Pb3ZrNb2O9 in Cmmm, +2.4% biaxial strain in the (001) plane
functional: DFT-PBEsol
remark: doubtful
energy relative to the unstrained cell: 17.22 meV/atom

Sc3GaN4 in P4/mmm
functional: DFT-PBE
bulk modulus: 195 GPa